Computed values

Ru5Rh [#12], +2.4% biaxial strain in (001), no Poisson relaxation | GGA-PBEsol | density of states within about 0.4 eV of the Fermi level: 0.951 states/eV per atom | energy relative to the unstrained cell: 35.96 meV/atom | mean in-plane stress, positive in tension: 16.76 GPa
TaSn3SSe7 [#156], +1% biaxial strain parallel to (0001) | SCAN | density of states within about 0.4 eV of the Fermi level: 0.216 states/eV per atom
Nb10Pb7 [#162] | r2SCAN-L | density of states within about 0.4 eV of the Fermi level: 0.643 states/eV per atom
PbSi5Se8 [#12] | rVV10 | density of states within about 0.4 eV of the Fermi level: 0.328 states/eV per atom